Simulation summary

1. PbHf0.75Ti0.25O3/LaScO3 on PbHf0.75Ti0.25O3(001): a dielectric-dependent hybrid + SOC (remark: this method failed a lab check: barrier for electrons) conduction band offset of LaScO$_{3}$ with respect to PbHf$_{0.75}$Ti$_{0.25}$O$_{3}$ 1.975 eV